Computed values

HSE06 run on Au3SnBi3, (10-11) film, about 14 Å thick (on the ordered crystal's own axes) finished: calculated band-gap energy = 0.00 eV
mBEEF run on IrIn2 (I4/mcm), (101) surface, 10.7 Å film finished: electronic DOS in a window of about ±0.2 eV centered on the Fermi energy = 0.356 states/eV per atom